According to r2SCAN meta-GGA, orthorhombic AcInO₃ (#62) has an average volume per atom of 14.7 Å^3/atom.

At the r2SCAN meta-GGA level, orthorhombic LuMgAlO₄ (#62) shows an average volume per atom of 9.9 Å^3/atom.

At the r2SCAN meta-GGA level, monoclinic MgTa₂C₃ (#12) shows an average volume per atom of 11.2 Å^3/atom.

According to r2SCAN meta-GGA, orthorhombic Nb₃MoN₆ (#26) has an average volume per atom of 9.8 Å^3/atom.

At the r2SCAN+rVV10 level, trigonal CdSb₂O₆ (#162) shows an average volume per atom of 12.7 Å^3/atom.

At the r2SCAN+U level, monoclinic NaBiV₂O₈ (#12) shows an average volume per atom of 14.7 Å^3/atom.

At the B3LYP level, monoclinic LaCu₁₆Zn₈Ge₇S₃₁Cl (#8) shows an average volume per atom of 20.3 Å^3/atom.

At the r2SCAN meta-GGA level, BaCaSi (P4/nmm) shows an average volume per atom of 33.8 Å^3/atom.